Simulation summary

Ge–Si bond cleavage in Ge(OH)3-SiH3 (SiGe cluster model) by HF2⁻ and NH4⁺ in aqueous solution, microsolvated by 3 additional H2O, c(preassociated etchant) = 1 mol/L, associative path / PBE0-D3(BJ)/SMD//B3LYP-D4 (remark: this method missed its lab check) / G(reactant complex) − G(separated reactants) at 25 °C: 7.1 kJ/mol / relative Gibbs energy of TS1 (Ge-F formation, 25 °C, separated reactants taken as zero): 44.1 kJ/mol / G_rel of the intermediate (adduct, 25 °C, separated reactants as reference): 31.8 kJ/mol / ΔG(TS2, Ge–Si cleavage + 2 H transfers) vs. separated reactants at 25 °C: 155.1 kJ/mol / Gibbs free energy of the product complex relative to the separated reactants at 25 °C: 18.5 kJ/mol
rupture of the Hf–N bond of Hf(OH)3-NHHf(OH)3 (a molecular model of the oxidised surface of hafnium nitride) by the OH⁻ anion in water, hydrolysis reaction, 3 additional explicit waters, etchant concentration 1 mol/L / PBE0-D3(BJ)/SMD//B3LYP-D4 (remark: this method missed its lab check; includes the metal's uptake of water; the metal may hold too few waters; forms with a further bridge, which can be much lower, were left out) / G(reactant complex) − G(separated reactants) at 25 °C: -173.1 kJ/mol / Gibbs free energy of activation for Hf–N bond cleavage at 25 °C relative to the separated reactants: -120.6 kJ/mol / Gibbs free energy of the product complex relative to the separated reactants at 25 °C: -204.2 kJ/mol
reaction of Si(OH)3–NHSi(CH3)3 (model compound for SiCN) with HF and the H3O⁺ ion that cleaves the Si–N linkage in water, microsolvated by 3 additional H2O, c(preassociated etchant) = 1 mol/L, associative path / ωB97M-V/SMD//B3LYP-D4 (remark: this method missed its lab check) / G(reactant complex) − G(separated reactants) at 25 °C: -9.3 kJ/mol / relative Gibbs energy of TS1 (Si-F formation, 25 °C, separated reactants taken as zero): 7.9 kJ/mol / G_rel of the intermediate (adduct, 25 °C, separated reactants as reference): -40.2 kJ/mol / Gibbs free energy of TS2 (Si–N bond cleavage) relative to the separated reactants at 25 °C: -9.5 kJ/mol / Gibbs free energy of the product complex relative to the separated reactants at 25 °C: -93.6 kJ/mol
aqueous oxidation of the Ge-Si bond of GeH2-Si on an edge of a ten-atom cage cut from silicon and capped with H, as on a (100) face, with Si elsewhere (a cluster model of SiGe) by H2O2, multistep oxidation in 1 M etchant with 3 extra explicit solvent waters / r²SCAN-D4/SMD//B3LYP-D4 (remark: this method missed its lab check) / G(reactant complex) − G(separated reactants) at 25 °C: 26.6 kJ/mol / free energy ΔG_int at 25 °C of the reaction intermediate prior to bond scission relative to the free reactants: 83.6 kJ/mol / Gibbs energy of the second transition state relative to the separated reactants (Ge-O forms, Ge-Si breaks, O-O breaks and H transfer, 25 °C): 91.3 kJ/mol / Gibbs free energy of the product complex relative to the separated reactants at 25 °C: -366.5 kJ/mol
Si-H bond of Si(SiH3)(OH)2-H, a model cluster for silicon, oxidized by aqueous H2O2 in the presence of F⁻, 3 extra explicit H2O, preassociated etchant at 1 mol/L, multistep oxidation / ωB97M-V/SMD//B3LYP-D4 (remark: this method missed its lab check) / G(reactant complex) − G(separated reactants) at 25 °C: 5.1 kJ/mol / free energy of TS1 with respect to the isolated reactants at 25 °C (Si–O formation with 2 H transfers): 87.0 kJ/mol / G_rel of the intermediate (adduct, 25 °C, separated reactants as reference): 37.6 kJ/mol / Gibbs free energy of the product complex relative to the separated reactants at 25 °C: -437.6 kJ/mol
Si-O bond breaking by H2O in the water-solvated SiF3-OSi(OH)3 cluster model of SiO2, model with 6 extra explicit waters, reacting associatively in pure water / ωB97M-V/SMD//B3LYP-D4 (remark: this method missed its lab check) / G(reactant complex) − G(separated reactants) at 25 °C: 6.1 kJ/mol / relative Gibbs energy of TS1 (Si-O formation, 25 °C, separated reactants taken as zero): 12.6 kJ/mol / free-energy difference at 25 °C (first intermediate, an adduct, minus separated reactants): -7.4 kJ/mol / Gibbs energy ΔG of the 2nd intermediate (addition complex) relative to the infinitely separated reactants at 25 °C: -10.4 kJ/mol / Gibbs free energy change at 25 °C from the isolated reactants to the third transition state (transfer of hydrogen): 17.8 kJ/mol / Gibbs free energy of the third intermediate (adduct) relative to the separated reactants at 25 °C: 15.0 kJ/mol
aqueous-phase breaking of the Si–O bond in SiF-O by H3PO4 at a corner of the triangular prism Si6O9, on the edge linking its two triangles, the remaining corners H-terminated, as a cluster model of SiO2, associative attack at 1 molar etchant, with 3 more water molecules included explicitly / r²SCAN-D4/SMD//B3LYP-D4 (remark: this method missed its lab check) / G(reactant complex) − G(separated reactants) at 25 °C: 24.6 kJ/mol / relative Gibbs energy of TS1 (Si-O formation, 25 °C, separated reactants taken as zero): 42.4 kJ/mol / free-energy difference at 25 °C (first intermediate, an adduct, minus separated reactants): 29.5 kJ/mol / ΔG(separated reactants → TS2) for Si–O bond formation with transfer of H at 25 °C: 44.8 kJ/mol / Gibbs energy ΔG of the 2nd intermediate (addition complex) relative to the infinitely separated reactants at 25 °C: 41.9 kJ/mol / Gibbs free energy of the third intermediate (adduct) relative to the separated reactants at 25 °C: 60.2 kJ/mol
aqueous oxidation of the Si-Sb bond of SiF3-SbH2 (a cluster model of antimony-doped silicon) by peracetic acid, multistep oxidation in 1 M etchant with 3 extra explicit solvent waters / ωB97M-V/C-PCM//B3LYP-D4 (remark: this method missed its lab check) / G(reactant complex) − G(separated reactants) at 25 °C: 37.8 kJ/mol / Gibbs free energy of the first transition state (Si-O bond formation and H transfer) relative to the separated reactants at 25 °C: 43.3 kJ/mol / G_rel of the intermediate (adduct, 25 °C, separated reactants as reference): 45.8 kJ/mol / Gibbs energy of the second transition state relative to the separated reactants (Si-O forms, Sb-O forms, Si-Sb breaks, O-O breaks and H transfer, 25 °C): 67.0 kJ/mol / Gibbs free energy of the product complex relative to the separated reactants at 25 °C: -400.7 kJ/mol
Ti-O bond breaking by H2O in the water-solvated Ti(OH)3-OTi(OH)3 cluster model of TiO2, hydrolysis route, +1 explicit H2O, neat water / r²SCAN-D4/SMD//B3LYP-D4 (remark: this method missed its lab check; includes the metal's uptake of water; the metal may hold too few waters; forms with a further bridge, which can be much lower, were left out) / G(reactant complex) − G(separated reactants) at 25 °C: 1.8 kJ/mol / Gibbs free energy of activation for Ti–O bond cleavage at 25 °C relative to the separated reactants: 38.8 kJ/mol / Gibbs free energy of the product complex relative to the separated reactants at 25 °C: 30.1 kJ/mol
the aqueous cleavage of the Hf-N bond of HfF3-NH2 (a cluster model of the oxidised surface of a nitride of Hf) by HCl, 3 further explicit waters, etchant at 1 mol/L, its parts already together, a path on which the metal first binds the new group / PBE0-D3(BJ)/SMD//B3LYP-D4 (remark: this method missed its lab check; includes the metal's uptake of water; the metal may hold too few waters) / G(reactant complex) − G(separated reactants) at 25 °C: -163.2 kJ/mol / relative Gibbs energy of TS1 (Hf-Cl formation, 25 °C, separated reactants taken as zero): -118.4 kJ/mol / G(intermediate) − G(separated reactants) at 25 °C (bond intact, new non-aqua ligand on the metal): -162.5 kJ/mol / ΔG(TS2, Hf–N cleavage + H transfer) vs. separated reactants at 25 °C: -112.9 kJ/mol / Gibbs free energy of the product complex relative to the separated reactants at 25 °C: -173.3 kJ/mol
the aqueous oxidation of the Ge-Si bond of Ge(SiH3)3-SiH3 (a cluster model of SiGe) by ClO⁻, 3 further explicit waters, etchant at 1 mol/L, multistep oxidation / PBE0-D3(BJ)/SMD//B3LYP-D4 (remark: this method missed its lab check) / G(reactant complex) − G(separated reactants) at 25 °C: 42.3 kJ/mol / relative Gibbs energy of TS1 (Si-O formation, 25 °C, separated reactants taken as zero): 50.6 kJ/mol / free energy ΔG_int at 25 °C of the reaction intermediate prior to bond scission relative to the free reactants: 44.7 kJ/mol / Gibbs energy of the second transition state relative to the separated reactants (Ge-O forms, Ge-Si breaks and O-Cl breaks, 25 °C): 46.9 kJ/mol / Gibbs free energy of the product complex relative to the separated reactants at 25 °C: -337.2 kJ/mol
aqueous cleavage of the Si-C bond of the corner unit SiH-CH2 of the Si4(CH2)6 cage, H-terminated at its other corners (cluster model of SiC), by OH⁻, microsolvated by 3 additional H2O, c(etchant) = 1 mol/L, direct path without an adduct / ωB97M-V/C-PCM//B3LYP-D4 (remark: this method missed its lab check) / G(reactant complex) − G(separated reactants) at 25 °C: 44.9 kJ/mol / Gibbs energy of the first transition state relative to the separated reactants (Si-O forms and Si-C breaks, 25 °C): 134.9 kJ/mol / Gibbs free energy of the intermediate (bond cleaved, new group on the central atom) relative to the separated reactants at 25 °C: 113.3 kJ/mol / G(TS2) − G(separated reactants) for H transfer at 25 °C: 115.9 kJ/mol / Gibbs free energy of the product complex relative to the separated reactants at 25 °C: -64.2 kJ/mol
the aqueous cleavage of the Ge-Ge bond of GeH3-GeH3 (a cluster model of germanium) by OH⁻ with N(CH3)4⁺, 3 further explicit waters, etchant at 1 mol/L, its parts already together, direct path with no adduct / r²SCAN-D4/SMD//B3LYP-D4 (remark: this method missed its lab check) / G(reactant complex) − G(separated reactants) at 25 °C: 24.8 kJ/mol / Gibbs energy of activation Δ‡G at 25 °C for step 1 (germanium–oxygen bond formation, germanium–germanium bond cleavage and hydrogen transfer) referenced to the separated reactants: 89.5 kJ/mol / Gibbs free energy of the intermediate (bond cleaved, new group on the central atom) relative to the separated reactants at 25 °C: 74.8 kJ/mol / Gibbs free energy of the product complex relative to the separated reactants at 25 °C: 29.3 kJ/mol
P-O bond-breaking step in PSG wet etching by aqueous HF (cluster model PO(OH)2-OSi(OH)3), associative attack at 1 molar etchant, with 3 more water molecules included explicitly / ωB97M-V/SMD//B3LYP-D4 (remark: this method missed its lab check) / G(reactant complex) − G(separated reactants) at 25 °C: -14.7 kJ/mol
the aqueous cleavage of the Si-O bond of Si(OH)2F-OSiH3 (a cluster model of SiO2) by water, 1 further explicit water, in pure water, associative path / PBE0-D3(BJ)/SMD//B3LYP-D4 (remark: this method missed its lab check) / G(reactant complex) − G(separated reactants) at 25 °C: 3.8 kJ/mol / relative Gibbs energy of TS1 (Si-O formation, 25 °C, separated reactants taken as zero): 42.6 kJ/mol / free-energy difference at 25 °C (first intermediate, an adduct, minus separated reactants): 39.1 kJ/mol / Gibbs energy ΔG at 25 °C of transition state 2 (2 hydrogen transfers) referenced to infinitely separated reactants: 78.6 kJ/mol / Gibbs free energy of the product complex relative to the separated reactants at 25 °C: 20.8 kJ/mol
Si-O bond breaking by acid hydrolysis (H3O⁺, aqueous) in the Si(OH)2F-OSi(OH)3 cluster model of SiO2, associative attack at 1 molar etchant, with 4 more water molecules included explicitly / LC-ωPBE-D3(BJ)/SMD//B3LYP-D4 (remark: this method missed its lab check; probably too high, as the hydronium must stay beside the bond) / G(reactant complex) − G(separated reactants) at 25 °C: 16.1 kJ/mol / relative Gibbs energy of TS1 (Si-O formation, 25 °C, separated reactants taken as zero): 49.8 kJ/mol / Gibbs energy ΔG of the 2nd intermediate (addition complex) relative to the infinitely separated reactants at 25 °C: 56.8 kJ/mol / Gibbs free energy change at 25 °C from the isolated reactants to the third transition state (transfer of hydrogen): 66.2 kJ/mol / Gibbs free energy of the third intermediate (adduct) relative to the separated reactants at 25 °C: 65.1 kJ/mol / free energy of the Si–O bond-breaking transition state TS4 relative to the isolated reactants at 25 °C: 67.7 kJ/mol
reaction of the F⁻ anion with Si(OSiH3)(OH)2–OSiH3 (model compound for SiO2) that cleaves the Si–O linkage in water, associative attack at 1 molar etchant, with 4 more water molecules included explicitly / PBE0-D3(BJ)/SMD//B3LYP-D4 (remark: this method missed its lab check) / G(reactant complex) − G(separated reactants) at 25 °C: 4.9 kJ/mol / relative Gibbs energy of TS1 (Si-F formation, 25 °C, separated reactants taken as zero): 44.7 kJ/mol / G_rel of the intermediate (adduct, 25 °C, separated reactants as reference): 27.6 kJ/mol / Gibbs free energy of TS2 (Si–O bond cleavage) relative to the separated reactants at 25 °C: 60.7 kJ/mol / Gibbs free energy of the product complex relative to the separated reactants at 25 °C: 21.3 kJ/mol
Al-P bond breaking by H2O in the water-solvated Al(OH)2(H2O)-PH2 cluster model of AlP, hydrolysis in pure water, 3 additional explicit water molecules / ωB97M-V/C-PCM//B3LYP-D4 (remark: this method missed its lab check; includes the metal's uptake of water; the metal may hold too few waters) / G(reactant complex) − G(separated reactants) at 25 °C: -25.2 kJ/mol / G_rel(TS) referenced to separated reactants, Al-P bond cleavage plus H transfer, 25 °C: 30.2 kJ/mol / Gibbs free energy of the product complex relative to the separated reactants at 25 °C: -96.1 kJ/mol
the aqueous cleavage of the Sn-N bond of SnF3-NHSn(OH)3 (a cluster model of the oxidised surface of a nitride of Sn) by OH⁻, 3 further explicit waters, etchant at 1 mol/L, hydrolysis / ωB97M-V/SMD//B3LYP-D4 (remark: this method missed its lab check; includes the metal's uptake of water; the metal may hold too few waters; forms with a further bridge, which can be much lower, were left out) / G(reactant complex) − G(separated reactants) at 25 °C: -251.3 kJ/mol / Gibbs free energy of the product complex relative to the separated reactants at 25 °C: -244.4 kJ/mol
wet-etch step in which H3PO4 in water breaks the Si-O bond of the SiO2 cluster model Si(OH)2F-OSi(OH)3, microsolvated with 1 extra H2O, 1 mol·L⁻¹ etchant, associative (via adduct) / ωB97M-V/C-PCM//B3LYP-D4 (remark: this method missed its lab check) / G(reactant complex) − G(separated reactants) at 25 °C: -4.3 kJ/mol / free-energy difference at 25 °C (first intermediate, an adduct, minus separated reactants): 12.4 kJ/mol / G(TS2) − G(separated reactants) for H transfer at 25 °C: 49.2 kJ/mol / Gibbs energy ΔG of the 2nd intermediate (addition complex) relative to the infinitely separated reactants at 25 °C: 49.7 kJ/mol / ΔG‡ for Si-O bond cleavage via TS3 measured from the separated reactants at 25 °C: 52.2 kJ/mol / Gibbs free energy of the product complex relative to the separated reactants at 25 °C: 19.9 kJ/mol
aqueous oxidation of the Si-Si bond of SiH(OSiH3)(SiH3)-SiH3 (a cluster model of silicon's native oxide) by ClO⁻, 3 additional explicit water molecules, 1 M etchant, single-step oxidation / ωB97M-V/C-PCM//B3LYP-D4 (remark: this method missed its lab check) / G(reactant complex) − G(separated reactants) at 25 °C: 38.2 kJ/mol / Gibbs energy of the transition state relative to the separated reactants (2 Si-O bonds form, Si-Si breaks and O-Cl breaks, 25 °C): 40.9 kJ/mol / Gibbs free energy of the product complex relative to the separated reactants at 25 °C: -481.6 kJ/mol
Si-Ge bond oxidation in an aqueous medium with HO2⁻ as the oxidant (SiGe represented by a Si(OH)3-Ge(GeH3)3 cluster), multistep oxidation in 1 M etchant with 3 extra explicit solvent waters / LC-ωPBE-D3(BJ)/SMD//B3LYP-D4 (remark: this method missed its lab check; a structure keeps a stray imaginary mode) / G(reactant complex) − G(separated reactants) at 25 °C: -17.2 kJ/mol
the aqueous cleavage of the Si-C bond of SiF3-C≡CH (a cluster model of a low-k film, as made or after a plasma) by water, 3 further explicit waters, in pure water, associative path / ωB97M-V/SMD//B3LYP-D4 (remark: this method missed its lab check) / G(reactant complex) − G(separated reactants) at 25 °C: 21.3 kJ/mol / free-energy difference at 25 °C (first intermediate, an adduct, minus separated reactants): 4.2 kJ/mol / Gibbs energy ΔG of the 2nd intermediate (addition complex) relative to the infinitely separated reactants at 25 °C: -0.7 kJ/mol / Gibbs energy of the third transition state relative to the separated reactants (Si-C breaks and 2 H transfers, 25 °C): 77.4 kJ/mol / Gibbs free energy of the product complex relative to the separated reactants at 25 °C: -53.8 kJ/mol
the aqueous cleavage of the Si-Si bond of Si(OH)3-Si(SiH3)2GeH3 (a cluster model of SiGe) by HF, 3 further explicit waters, etchant at 1 mol/L, associative path / ωB97M-V/SMD//B3LYP-D4 (remark: this method missed its lab check) / G(reactant complex) − G(separated reactants) at 25 °C: 19.5 kJ/mol / relative Gibbs energy of TS1 (Si-F formation, 25 °C, separated reactants taken as zero): 47.5 kJ/mol / free-energy difference at 25 °C (first intermediate, an adduct, minus separated reactants): 37.0 kJ/mol / ΔG(separated reactants → TS2) for Si–Si bond cleavage at 25 °C: 49.8 kJ/mol / free energy of intermediate 2, with the bond cleaved and a new group on the centre, relative to the isolated reactants at 25 °C: 31.3 kJ/mol / Gibbs free energy of the product complex relative to the separated reactants at 25 °C: -102.1 kJ/mol
breaking of the Si-O bond in a cluster model of SiO2, SiF3-OSiH3, on reaction with OH⁻ in the aqueous phase, no further explicit waters, etchant at 1 mol/L, associative path / ωB97M-V/C-PCM//B3LYP-D4 (remark: this method missed its lab check; with so few waters the separated reactants lie too high, so the etchant seems too reactive) / G(reactant complex) − G(separated reactants) at 25 °C: 16.7 kJ/mol / G_rel of the intermediate (adduct, 25 °C, separated reactants as reference): -164.0 kJ/mol / ΔG(TS2, Si–O cleavage + H transfer) vs. separated reactants at 25 °C: -69.8 kJ/mol / Gibbs free energy of the product complex relative to the separated reactants at 25 °C: -116.6 kJ/mol
the aqueous cleavage of the Si-N bond of SiH3-NHSiH3 (a cluster model of hydrogen-rich nitride or polysilazane) by H3PO4, 3 further explicit waters, etchant at 1 mol/L, associative path / LC-ωPBE-D3(BJ)/SMD//B3LYP-D4 (remark: this method missed its lab check) / G(reactant complex) − G(separated reactants) at 25 °C: 30.2 kJ/mol / G_rel of the intermediate (adduct, 25 °C, separated reactants as reference): -1.1 kJ/mol / Gibbs free energy of TS2 (Si–N bond cleavage) relative to the separated reactants at 25 °C: 11.6 kJ/mol / Gibbs free energy of the product complex relative to the separated reactants at 25 °C: -28.5 kJ/mol
aqueous-phase F⁻ attack that cleaves the Si–N bond of the SiN_x model cluster SiF3-NHSi(NH2)3, associative attack at 1 molar etchant, with 3 more water molecules included explicitly / ωB97M-V/SMD//B3LYP-D4 (remark: this method missed its lab check) / G(reactant complex) − G(separated reactants) at 25 °C: 23.5 kJ/mol / relative Gibbs energy of TS1 (Si-F formation, 25 °C, separated reactants taken as zero): 43.1 kJ/mol / free-energy difference at 25 °C (first intermediate, an adduct, minus separated reactants): -21.9 kJ/mol / ΔG of TS2 vs. separated reactants (Si–O formation, 25 °C): 15.5 kJ/mol / Gibbs energy ΔG of the 2nd intermediate (addition complex) relative to the infinitely separated reactants at 25 °C: 10.9 kJ/mol / Gibbs free energy change at 25 °C from the isolated reactants to the third transition state (transfer of hydrogen): 13.6 kJ/mol
the aqueous cleavage of the Sn-O bond of SnF3-OSn(OH)3 (a cluster model of SnO2) by HF, 3 further explicit waters, etchant at 1 mol/L, a path on which the metal first binds the new group / ωB97M-V/C-PCM//B3LYP-D4 (remark: this method missed its lab check; includes the metal's uptake of water; the metal may hold too few waters; forms with a further bridge, which can be much lower, were left out) / G(reactant complex) − G(separated reactants) at 25 °C: -150.8 kJ/mol / Gibbs free energy of the first transition state (Sn-F bond formation and H transfer) relative to the separated reactants at 25 °C: -114.1 kJ/mol / G(intermediate) − G(separated reactants) at 25 °C (bond intact, new non-aqua ligand on the metal): -191.5 kJ/mol / Gibbs free energy of TS2 (Sn–O bond cleavage) relative to the separated reactants at 25 °C: -117.4 kJ/mol / Gibbs free energy of the product complex relative to the separated reactants at 25 °C: -152.0 kJ/mol
aqueous cleavage of the Si-N bond of Si(SiH3)2(NH2)-NHSiH3 (a cluster model of silicon-rich nitride) by F⁻, associative attack at 1 molar etchant, with 3 more water molecules included explicitly / LC-ωPBE-D3(BJ)/SMD//B3LYP-D4 (remark: this method missed its lab check) / G(reactant complex) − G(separated reactants) at 25 °C: 29.2 kJ/mol / relative Gibbs energy of TS1 (Si-F formation, 25 °C, separated reactants taken as zero): 45.8 kJ/mol / free-energy difference at 25 °C (first intermediate, an adduct, minus separated reactants): 47.2 kJ/mol / G(TS2) − G(separated reactants) for H transfer at 25 °C: 73.6 kJ/mol / Gibbs energy ΔG of the 2nd intermediate (addition complex) relative to the infinitely separated reactants at 25 °C: 75.5 kJ/mol / Gibbs free energy of the product complex relative to the separated reactants at 25 °C: 25.1 kJ/mol
attack of water on silicon (modeled by the Si(SiH3)F2-H cluster), aided by H3PO4(aq), with rupture of the Si–H bond, associative attack at 1 molar etchant, with 3 more water molecules included explicitly / PBE0-D3(BJ)/SMD//B3LYP-D4 (remark: this method missed its lab check) / G(reactant complex) − G(separated reactants) at 25 °C: 15.9 kJ/mol / Gibbs free energy of the first transition state (Si-O bond formation and H transfer) relative to the separated reactants at 25 °C: 50.3 kJ/mol / G_rel of the intermediate (adduct, 25 °C, separated reactants as reference): 31.3 kJ/mol / ΔG(TS2, Si–H cleavage + H transfer) vs. separated reactants at 25 °C: 58.0 kJ/mol / Gibbs free energy of the product complex relative to the separated reactants at 25 °C: -69.3 kJ/mol
the aqueous cleavage of the Si-N bond of Si(NH2)(OH)2-N(SiH3)2 (a cluster model of silicon nitride) by HF with HCl, 3 further explicit waters, etchant at 1 mol/L, its parts already together, associative path / ωB97M-V/C-PCM//B3LYP-D4 (remark: this method missed its lab check) / G(reactant complex) − G(separated reactants) at 25 °C: -34.9 kJ/mol / relative Gibbs energy of TS1 (Si-F formation, 25 °C, separated reactants taken as zero): -7.1 kJ/mol / free-energy difference at 25 °C (first intermediate, an adduct, minus separated reactants): -39.8 kJ/mol / G(TS2) − G(separated reactants) for H transfer at 25 °C: -14.5 kJ/mol / Gibbs energy ΔG of the 2nd intermediate (addition complex) relative to the infinitely separated reactants at 25 °C: -64.0 kJ/mol / ΔG‡ for Si-N bond cleavage via TS3 measured from the separated reactants at 25 °C: -54.2 kJ/mol
breaking of the Sn-O bond in a cluster model of SnO2, Sn(OH)3-OSn(OH)3, on reaction with HF2⁻ in the aqueous phase, 4 extra explicit H2O, [etchant] = 1 M, incoming ligand coordinates to the metal first / ωB97M-V/SMD//B3LYP-D4 (remark: this method missed its lab check; includes the metal's uptake of water; the metal may hold too few waters; forms with a further bridge, which can be much lower, were left out) / G(reactant complex) − G(separated reactants) at 25 °C: -95.1 kJ/mol / Gibbs free energy of the first transition state (Sn-F bond formation and H transfer) relative to the separated reactants at 25 °C: -75.0 kJ/mol / ΔG(INT1) at 25 °C relative to separated reactants (scissile bond intact, incoming non-water ligand coordinated to the metal): -134.1 kJ/mol / ΔG(separated reactants → TS2) for Sn–F bond formation with transfer of H at 25 °C: -96.2 kJ/mol / G(INT2) − G(separated reactants) at 25 °C (bond intact, new non-aqua ligand on the metal): -154.9 kJ/mol / ΔG‡ for Sn-O bond cleavage via TS3 measured from the separated reactants at 25 °C: -102.7 kJ/mol